Calculated properties

Formula, Space group, Method, Electron spin polarisation at ε_F [%]
Hf2VCr3, R-3m, r²SCAN, -1